Simulation summary

formula; space group; system; theory; remark; specific surface energy [J m-2]
(001)-oriented MgCo2Mn2O8 surface; Imm2; -; r2SCAN; may be polar; 1.1
(110)-oriented ordered Cd0.5Zn0.5GeP2 surface; I-4; -; r2SCAN; -; 0.8
AgZnInSe3; C2221; (301) surface; r²SCAN+rVV10; -; 0.5
(023)-oriented Na2PtSe2 surface; Cmc2_1; -; r²SCAN+rVV10; may be polar; 0.7
(02-21)-oriented Zr2NiAl3 surface; R-3m; no spin; PBEsol; -; 1.9
(011)-oriented Hf3PdC surface; Cmcm; -; r2SCAN; -; 2.0
Mg7NiO8; P4/mmm; (201) surface; r²SCAN+U; -; 1.5
(001)-oriented α-gadolinium pyrosilicate surface; -; -; r2SCAN; -; 0.9